PBEsol+DMFT gives Sc2Nb2O7 [C2/m, #12] a maximum long-time d-shell magnetic moment in the paramagnetic phase of 0.233 μB, a largest instantaneous d-shell magnetic moment of 1.444 μB and a QP mass enhancement of 1.215.

PBEsol+DMFT predicts that ZrTiClF5 [I4mm, #107] (remark: not the ground state) has a maximum long-time d-shell magnetic moment in the paramagnetic phase of 1.949 μB and a largest instantaneous d-shell magnetic moment of 2.028 μB.

PBEsol+DMFT predicts that PtPdSn [C2/m] has a maximum long-time d-shell magnetic moment in the paramagnetic phase of 0.015 μB, a largest instantaneous d-shell magnetic moment of 0.689 μB and a QP mass enhancement of 1.012.

PBEsol+DMFT predicts that Ni3Si [Fm-3m] has a maximum long-time d-shell magnetic moment in the paramagnetic phase of 0.110 μB, a largest instantaneous d-shell magnetic moment of 0.996 μB and a QP mass enhancement of 1.410.